binary-encounter-Bethe (BEB) theory on Hartree-Fock orbitals with an ωB97M-V threshold run on gaseous SiF3(NH3), name: amminetrifluorosilicon (remark: this method missed its lab check) finished: peak total electron-impact ionization cross section = 8.06 Å²
binary-encounter-Bethe (BEB) theory on G0W0 levels//ωB97X-D3(BJ) run on gaseous GaMe2(NCO), name: (isocyanato)dimethylgallium (remark: this method missed its lab check) finished: peak total electron-impact ionization cross section = 14.0 Å²